formula, symmetry, functional, result
Li14MnN5, Cmmm, PBE0, magnetization M 0.00 μB/atom
AlLi4N6SiSr2Y, Cm, r2SCAN meta-GGA, r2SCAN electronic dielectric constant 5.14
ordered Hg0.25Zn0.75Te (102) surface, I-42m, r²SCAN+rVV10, IP 5.33 eV
AsGa3S3, Cc, r²SCAN+rVV10, mass per unit volume 4.08 g/cc; ΔE vs. competing phases 14 meV per atom; cohesive energy 3.75 eV atom⁻¹
As2C8Ti9, P-3m1, r2SCAN meta-GGA, mass per unit volume 4.93 g/cc; ΔE vs. competing phases 37 meV per atom; cohesive energy 6.63 eV atom⁻¹; electronic density of states at the Fermi level N(E_F) 0.22 per eV per atom
BiS3Sc, R-3, HSE06+D3, magnetization M 0.00 μB/atom
AgAlBe2O4, P-3m1, r²SCAN+rVV10, magnetization M 0.00 μB/atom
Ba3O3Pb2, Cmcm, r²SCAN+rVV10, magnetization M 0.00 μB/atom
double perovskite Cl6Cs2LiLu, -, r²SCAN+rVV10, shear modulus μ 15 GPa; Young's modulus of elasticity 39 GPa
Cd31CmAsTe24S7, Cm, r²SCAN+rVV10, mass per unit volume 5.70 g/cc; ΔE vs. competing phases 46 meV per atom; cohesive energy 2.60 eV atom⁻¹
N2PtRe (11-20) surface, P6_3/mmc, DFT (PBEsol), E_surf 2.80 J m-2
RbKPbSnBr2Cl4, P21/m, r²SCAN+rVV10, incompressibility 24 GPa